Computed values

H dopant on the O site at the 180° (010) domain wall in orthorhombic Pca2_1 Hf0.5Zr0.5O2, with the tetragonal pattern kept and the polar layers in register, cations ordered in planes that alternate along c, charge +1, defect at (0.25, 0.75, 0.25) of the non-polar parent's cell, 3-fold O site, one defect per 53 Å² of wall, wall moving with oxygen staying in its cation tetrahedron by LDA on r²SCAN+rVV10 geometries (remark: not checked against measurements; uncorrected for its images' field, which can attract the wall) → barrier to the wall stepping through the defect in the more favorable direction 0.034 eV, ΔE‡ of the domain-wall step through the defect, harder direction 0.072 eV, overall barrier to wall passage through the defect, lower-barrier direction 0.161 eV, overall barrier to wall passage through the defect, higher-barrier direction 0.188 eV